DFT results

Within HSE, a neutral As vacancy (site 1 of 4) in Ga6AlP3As4 (Cm) (42-atom cell, from the pure elements) (remark: doubtful: it includes the strain energy of another functional's geometry) is found to have a formation energy of 3.74 eV.